Computed values

Ca2Au2Pb in #127, +1% strain applied along the [110] axis by MACE-MPA-0 (machine-learned potential) -> energy relative to the unstrained structure 0.391 meV atom⁻¹, uniaxial normal stress (compression negative) 0.486 GPa
cubic PbTiO3 in Pm-3m, started as Pm-3m by GW (G₀W₀@PBE) -> calculated electronic band gap 2.83 eV